Calculated properties

monoclinic Ag2In2SSe3 [C2, no. 5] | PET-OMAD-S (machine-learned potential) | heat of formation: -0.38 eV/atom
tetragonal CaTa2O6 (calcium metatantalate) [P4/mmm, no. 123] | DFT-LDA | heat of formation: -3.30 eV/atom
SrPbCu4O4 [I-4m2] | WC | heat of formation: -1.00 eV/atom
La5Ag [P4/mmm] | HSE06 hybrid DFT | heat of formation: -0.07 eV/atom